Calculated properties

Q: What does PET-OMat-S (machine-learned potential) give for selenium on the phosphorus site (next to 1 Al and 3 Ga) in Ga6AlP2As5 (Cm, monoclinic) (substitution level 1/6)?
A: The substitution energy is -0.07 eV.

Q: What does TM give for a neutral aluminum monovacancy in CrIrAl2 (Fm-3m, cubic) (vs. pure elements, 32 atoms/cell) (remark: doubtful: it includes the strain energy of another functional's geometry)?
A: The formation energy is 2.17 eV.

Q: What does r²SCAN give for Pd substituting for Ru (next to 3 Ga, 5 Nb and 6 Ru) in Nb3Ru4Ga (R-3m) (3.57% Pd)?
A: The lattice constant a is 4.394 Å, the lattice constant c is 21.92 Å, the mean distance from the doped site to its 14 nearest neighbours is 2.920 Å and the change in volume per atom is 0.729 %.

Task: estimate the GGA-PBEsol result for Sc2GeTe4 (P-1, triclinic) (remark: doubtful: it relaxed to a cell whose proportions differ from the given one's by over 8%).
Answer: volume 28.6 Å³/atom

Q: What does LDA give for ScIrBi (F-43m)?
A: The lowest optical phonon at the zone centre (negative if imaginary) is 128.1 cm⁻¹.

Q: What does GGA-PBEsol give for MnPdCo3Ni3 (Pm, monoclinic)?
A: The formation energy is 0.06 eV/atom.

Q: What does HSE06 give for the (100) Ga4Al2AsSb5 surface (C2, monoclinic) (thickness t = 12.8 Å)?
A: The calculated smallest direct gap is 1.178 eV.

Q: What does GGA-PBEsol give for Ti4Al3 (Cmmm)?
A: The density of states within about 0.4 eV of the Fermi level is 0.688 states/eV per atom.

Q: What does OFR2 give for a neutral molybdenum antisite on the aluminum site (next to 8 Al, 2 Nb and 2 Ti) in TiNbMo2Al12 (I4/mmm, tetragonal) (32 atoms per supercell)?
A: The density of states within about 0.4 eV of the Fermi level is 0.403 states/eV per atom.

Q: What does GGA-PBEsol give for copper on the palladium site in K2PdS2 (Immm, orthorhombic) (substitution level 1/7)?
A: The net spin moment of the cell is 1 μB and the largest spin moment on one atom is 0.322 μB.

Q: What does vdW-DF3-opt2 give for cadmium on the tin site (next to 4 In, 6 Mg and 2 Sn) in Mg3In2Sn3 (P-1, triclinic) (substitution level 1/12)?
A: The density of states within about 0.4 eV of the Fermi level is 0.398 states/eV per atom.

Q: What does r2SCAN+SOC give for the (10-10) surface of BaPdAg2In4 (R-3m) (6.7 Å film)?
A: The work function is 3.71 eV.

Q: What does r²SCAN give for the (110) surface of Ti2Pd2AlSb (I-42d) (6.4 Å film)?
A: The work function is 4.15 eV.

Q: What does GGA-PBEsol give for a (010)-cut slab of Ca6Pt5Ag (~7 Å slab cut parallel to the {110} planes of the cubic parent structure)?
A: The lattice constant a is 4.873 Å, the lattice constant b is 6.982 Å, the mean distance to the nearest neighbour is 2.916 Å and the height between the outermost atoms is 5.129 Å.

Task: estimate the LDA result for the (110) ScAuAgGa surface (F-43m, cubic) (thickness t = 9.2 Å).
Answer: work function 4.31 eV

Task: estimate the GGA-PBEsol result for Fe2Sn13 (P-1, triclinic).
Answer: lattice constant a 6.869 Å, lattice constant b 6.963 Å, lattice constant c 8.527 Å, density 7.356 g/cm³, mean distance to the nearest neighbour 2.603 Å and shortest distance between two atoms 2.431 Å

Q: What does HSE06 give for a neutral Cu-on-Al antisite (site 2 of 3) in IrNiCu2Al4 (Cmm2) (32-atom cell, from the pure elements) (remark: doubtful: it includes the strain energy of another functional's geometry)?
A: The formation energy is 0.08 eV.

Q: What does vdW-DF3-opt1 give for a nanosheet of Ge2PtSe2Te2?
A: The ionization energy is 5.64 eV.

Task: estimate the r²SCAN result for CdZn2Se2Te (P3m1, trigonal).
Answer: formation energy -0.71 eV/atom

Q: What does r²SCAN give for a neutral P vacancy (site 8 of 8) in In3GaAl4P8 (P3m1) (48-atom cell)?
A: The net spin moment of the cell is 1 μB and the largest spin moment on one atom is 0.106 μB.

Task: estimate the GGA-PBEsol result for nickel on the silicon site in Ag2ZnSiO4 (Pc, monoclinic) (substitution level 1/4).
Answer: substitution energy 7.86 eV

Q: What does LDA give for a neutral chlorine monovacancy (next to 2 Li and 1 Tl) in LiTlCl4 (C2/m, monoclinic) (36 atoms per supercell) (remark: doubtful)?
A: The net spin moment of the cell is 0.478 μB and the largest spin moment on one atom is 0.164 μB.

Task: estimate the LDA result for K substituting for Sr (6-fold site) in Sr4MoO6 (R-3c) (1 in 16).
Answer: density of states within about 0.4 eV of the Fermi level 0.374 states/eV per atom, spin polarisation near the Fermi level 54.92 %, net spin moment of the cell 6.978 μB and largest spin moment on one atom 1.510 μB

Task: estimate the LDA result for CaPd2PAs (I4mm, tetragonal).
Answer: density of states within about 0.4 eV of the Fermi level 0.415 states/eV per atom